First-principles data

PET-OMat-S+D3(BJ) (machine-learned potential) gives Al$_\text{Sc}$ (q = 0) in Al$_3$ScO$_6$ in No. 164 (40-atom supercell, elemental reference states) an E$_f$ of 1.44 eV.
PET-OMat-S (machine-learned potential) gives H$_\text{i}$ (q = 0) in Cu$_2$SrS$_2$ in No. 139 (45-atom supercell, elemental reference states) an E$_f$ of 1.50 eV.
PBEsol gives N$_\text{i}$ (q = 0) in ZnTa$_4$SiC$_2$ in No. 187 (32-atom supercell, elemental reference states) an E$_f$ of -0.99 eV.
LDA predicts that Pt$_\text{i}$ (q = 0) in ordered PtSSe$_{0.5}$Te$_{0.5}$ in No. 156 (24-atom supercell, elemental reference states) (remark: doubtful: it includes the strain energy of another functional's geometry) has an E$_f$ of 1.65 eV.
SevenNet-0 (machine-learned potential) gives Li$_\text{i}$ (q = 0) in ordered Ge$_{0.125}$Si$_{0.875}$ in No. 160 (biaxial ε$_∥$ = +1% in (0001) ({111} in cubic indices), 32 atoms/cell, μ$_i$ from the pure elements) an E$_f$ of -0.11 eV.
PBEsol predicts that Va$_\text{S}$ (q = 0) in a sheet of vanadium disulfide (V-rich case, periodic cell with 36 atoms) has an E$_f$ of -0.09 eV.
PBE predicts that Cd$_\text{i}$ (q = 0) in ordered CdSnS$_{0.5}$Se$_{1.5}$ in No. 160 (32-atom supercell, elemental reference states) (remark: doubtful: it includes the strain energy of another functional's geometry) has an E$_f$ of 3.49 eV.
r2SCAN predicts that Vac$_\text{Si}$ (q = 0) in ordered Ge$_{0.5}$Si$_{0.5}$O$_2$ in No. 13 (24-atom supercell, elemental reference states) (remark: doubtful: it includes the strain energy of another functional's geometry) has an E$_f$ of 14.57 eV.
r2SCAN gives F$_\text{i}$ (q = 0) in Bi$_2$GeO$_5$ in No. 36 (32-atom supercell, elemental reference states) an E$_f$ of -0.85 eV.
LDA gives Ni$_\text{i}$ (q = 0) in Ni$_2$PtIrSi$_4$ in No. 6 (32-atom supercell, elemental reference states) (remark: doubtful: it includes the strain energy of another functional's geometry) an E$_f$ of 0.19 eV.
PBEsol predicts that Vac$_\text{N}$ (q = 0) (site 2 of 8) in ordered In$_{0.5}$Ga$_{0.375}$Al$_{0.125}$N in No. 8 (32-atom supercell, elemental reference states) has an E$_f$ of 1.27 eV.
MACE-MPA-0+D3(BJ) (machine-learned potential) predicts that Vac$_\text{Zr}$ (q = 0) in ordered Zr$_{0.5}$Ti$_{0.5}$O$_2$ in No. 119 (referenced to the elemental phases, 30 atoms per supercell, biaxial ε$_∥$ = +1.6% in (001)) has an E$_f$ of 15.32 eV.
PET-OMat-S (machine-learned potential) gives Va$_\text{C}$ (q = 0) in V$_3$CN$_2$ in No. 164 (24-atom supercell, elemental reference states) an E$_f$ of -0.32 eV.
SevenNet-l3i5 (machine-learned potential) predicts that Vac$_\text{F}$ (q = 0) in hieratite (potassium hexafluorosilicate) (36-atom supercell, elemental reference states) has an E$_f$ of 4.81 eV.
Measurements on Fe (Im-3m) find a vacancy formation energy of 154 kJ/mol. PBE predicts that Vac$_\text{Fe}$ (q = 0) in iron in No. 139 (32-atom supercell, elemental reference states) has an E$_f$ of 2.06 eV.
SevenNet-l3i5 (machine-learned potential) predicts that Vac$_\text{O}$ (q = 0) (site 1 of 2) in lanthanum yttrium oxide in No. 155 (40-atom supercell, elemental reference states) has an E$_f$ of 6.61 eV.
MACE-MPA-0 (machine-learned potential) predicts that Vac$_\text{Si}$ (q = 0) (site 3 of 4) in GeSi$_4$C in No. 156 (24-atom supercell, elemental reference states) has an E$_f$ of 2.67 eV.
MACE-MPA-0 (machine-learned potential) gives Sc$_\text{Sb}$ (q = 0) in ScGe$_2$SbTe$_5$ in No. 156 (36-atom supercell, elemental reference states) (remark: doubtful: it includes the strain energy of another functional's geometry) an E$_f$ of -2.33 eV.
r2SCAN predicts that Ar$_\text{i}$ (q = 0) in löllingite (iron diarsenide) (Fe-rich case, periodic cell with 24 atoms) (remark: doubtful: it includes the strain energy of another functional's geometry) has an E$_f$ of 9.33 eV.
MACE-MPA-0+D3(BJ) (machine-learned potential) gives a neutral Al vacancy in CuAu-ordered GaAlAs2 in P-4m2 (32-atom cell, from the pure elements) an E$_f$ of 2.99 eV.
LDA gives H$_\text{i}$ (q = 0) in ordered GaAs$_{0.5}$Sb$_{0.5}$ in No. 160 (32-atom supercell, elemental reference states) (remark: doubtful: it includes the strain energy of another functional's geometry) an E$_f$ of 1.09 eV.
LDA predicts that Vac$_\text{Si}$ (q = 0) (next to 4 Ni) in Ni$_3$CoSi$_8$ in No. 47 (24-atom supercell, elemental reference states) (remark: doubtful: it includes the strain energy of another functional's geometry) has an E$_f$ of 1.68 eV.
rev-vdW-DF2 gives Vac$_\text{Ir}$ (q = 0) in IrRu$_5$ in No. 155 (Ir-rich case, periodic cell with 24 atoms) (remark: doubtful: it includes the strain energy of another functional's geometry) an E$_f$ of 3.10 eV.
MACE-MPA-0 (machine-learned potential) gives Vac$_\text{Ti}$ (q = 0) in ordered Hf$_{0.5}$Ti$_{0.5}$C in No. 166 (28-atom supercell, elemental reference states) an E$_f$ of 7.78 eV.